Simulation summary

* SrZrO3 perovskite with 2 Bi on Sr sites and 1 strontium vacancy per 8 f.u., most stable of the arrangements considered, mechanically free, symmetry Pm: r2SCAN+rVV10 (remark: not checked against measurements) effective CN of Bi atoms 4.9, maximum atomic displacement of Bi relative to its ideal position 0.49 Å, average bond length at the Zr sites 2.095 Å, shortest Zr–ligand distance 2.023 Å, effective CN of Zr atoms 5.9, maximum atomic displacement of Zr relative to its ideal position 0.13 Å